First-principles data

Sc3BO6 (Cmc21) was studied in r2SCAN+rVV10, where its formation energy equals -3.58 eV per atom.
Sc₂GeTe₄ (R-3m, no. 166) was studied in HSE, where its formation energy equals -0.98 eV per atom.
Within r²SCAN, NbTi₂O₆ (P-31m, no. 162) is found to have a formation energy of -3.10 eV per atom.
Within r2SCAN+rVV10, ZrTlF₅ (P2₁/c, no. 14) is found to have a formation energy of -3.52 eV per atom.
Hf₂ScN₃ (C2/m, no. 12) was studied in r2SCAN+rVV10, where its formation energy equals -2.13 eV per atom.
Sc₄SiSe₃ (I4/mmm, no. 139) was studied in r²SCAN, where its formation energy equals -1.62 eV per atom.
Within r²SCAN, AuK₄Cs₅ (I4/mmm, no. 139) is found to have a formation energy of -0.08 eV per atom.
Sc₇BCl₁₂ (R3, no. 146) (spin polarization neglected) was studied in r²SCAN, where its formation energy equals -2.14 eV per atom.
Au₃Sr₇ (P6₃mc, no. 186) was studied in r²SCAN, where its formation energy equals -0.54 eV per atom.
Within HSE, In₂AgAsTe₂ (I-4m2, no. 119) is found to have a formation energy of -0.38 eV per atom.
HgAg₂GeTe₂Se₂ (C2, no. 5) was studied in r2SCAN+rVV10, where its formation energy equals -0.15 eV per atom.
Within r²SCAN, Ta3Ir4Al (P4/mmm) is found to have a formation energy of -0.77 eV per atom.